First-principles data

With r2SCAN+rVV10, we obtain for FeAu2Rh (I-4m2) (at 4 GPa) a magnetic moment of 1.03 μB/atom.
Calculations on Fe4 Ru1 Ta1 (F4̄3m) with r²SCAN yield a magnetic moment of 1.83 μB/atom.
Calculations on Cr1 Sn2 (P6₂22) with TASK (remark: not the ground state) yield a magnetic moment of 1.39 μB/atom.
Calculations on Co5 Zr1 (F4̄3m) with DFT-LDA yield a magnetic moment of 0.97 μB/atom.